DFT results

Formula	Space group	Functional	Remark	Formation enthalpy [eV atom⁻¹]
PdZr2N	#166	HSE06 hybrid DFT	doubtful: it includes the strain energy of another functional's geometry	-1.17
RbKCl2F2	#63	PBEsol+D3	-	-2.15
Ga2Mg6N	#225	r2SCAN+SOC	-	-0.31
NiPtNb2	#123	r2SCAN-L	-	-0.39
InRu2Ti	#225	PET-OMat-S (machine-learned potential)	-	-0.32
NbRb3O4	#44	MACE-MPA-0 (machine-learned potential)	-	-2.19
BaRhSi3	I4mm	HSE06 hybrid DFT	-	-0.59
Ga4TiHf3Sb4	#107	r2SCAN meta-GGA	-	-0.36
BaCu4As2	Cmmm	r2SCAN+SOC	-	-0.43
ScGaMgSe2Te2	#5	r2SCAN+rVV10	-	-1.00
MoTaN2	#36	WC	doubtful: it includes the strain energy of another functional's geometry	-1.15
Ag2SrSiS4	#23	DFT (PBEsol)	-	-0.90
Au4GeBi2S	I4/mmm	r2SCAN+D3(BJ)-ATM	-	0.11
Cd2InAl3O8	R-3m	DFT (PBEsol)	-	-2.24
SnPbCdO2Cl2	Cm	BEEF-vdW	-	-1.31
Cd6S2Te3Se	#8	DFT-LDA	doubtful: it includes the strain energy of another functional's geometry	-0.46